Calculated properties

β-gallium oxide (C2/m), Ge–Fe complex (Ge(Ga)–Fe(Ga)), charge +1, spin 5/2, on the Ga site with 4 O at a mean 1.84 Å and the Ga site with 6 O at a mean 2.00 Å, about C1 symmetry, nucleus: O with 3 Ga at 1.87 to 2.09 Å and 1 Fe at 2.05 Å, 2.05 Å from the atom with the most spin
functional: DFT-HSE06
spin-up minus spin-down p occupation in the atom's PAW sphere: 0.069 electrons

HfZrO4 (Pc), Si on Hf's site next to interstitial O, polar orthorhombic phase, Hf and Zr in alternate (001) planes, charge +1, spin 1/2, about C1 symmetry, nucleus: O with 1 O at 1.31 Å, 1 Hf at 2.28 Å and 1 Zr at 2.31 Å, 1.31 Å from the atom with the most spin
functional: DFT-HSE06
remark: this charge is never the stable one
spin-up minus spin-down p occupation in the atom's PAW sphere: 0.258 electrons

wurtzite gallium nitride, H–Mn complex (H(i)–Mn(Ga)), charge 0, spin 5/2, about C3v symmetry, nucleus: N with 1 H at 1.01 Å and 3 Ga at 1.95 Å, 2.92 Å from the atom with the most spin
functional: DFT-HSE06
spin-up minus spin-down p occupation in the atom's PAW sphere: 0.037 electrons

m-zirconia, Zr-site Li (Li(Zr)), charge -2, spin 1/2, about C1 symmetry, nucleus: O with 3 Zr at 2.03 to 2.18 Å, 2.85 Å from the atom with the most spin
functional: DFT-HSE06
remark: this charge is never the stable one
spin-up minus spin-down p occupation in the atom's PAW sphere: 0.027 electrons

wurtzite aluminum nitride, Al-site Cr (Cr(Al)), charge +1, spin 1, about C3v symmetry, nucleus: N with 1 Cr at 1.89 Å and 3 Al at 1.93 Å, 1.89 Å from the atom with the most spin
functional: DFT-HSE06
spin-up minus spin-down p occupation in the atom's PAW sphere: -0.017 electrons

β-silicon nitride (P6_3/m), Si-site Ag (Ag(Si)), charge -1, spin 1, about Cs symmetry, nucleus: N with 2 Si at 1.64 to 1.66 Å and 1 Ag at 2.02 Å, 2.02 Å from the atom with the most spin, mean of 2 alike
functional: DFT-HSE06
spin-up minus spin-down p occupation in the atom's PAW sphere: 0.117 electrons

m-hafnium oxide, N–In complex (N(O)–In(Hf)), charge -1, spin 1/2, on the O site with 3 Hf at a mean 2.08 Å, about C1 symmetry, nucleus: O with 3 Hf at 2.04 to 2.15 Å, 2.77 Å from the atom with the most spin
functional: DFT-HSE06
remark: this charge is never the stable one
spin-up minus spin-down p occupation in the atom's PAW sphere: 0.027 electrons

zircon-type hafnium silicate, Hf-site Fe (Fe(Hf)), charge +1, spin 7/2, about C1 symmetry, nucleus: O with 1 Si at 1.63 Å, 1 Fe at 2.03 Å and 1 Hf at 2.13 Å, 2.03 Å from the atom with the most spin
functional: DFT-HSE06
spin-up minus spin-down p occupation in the atom's PAW sphere: 0.105 electrons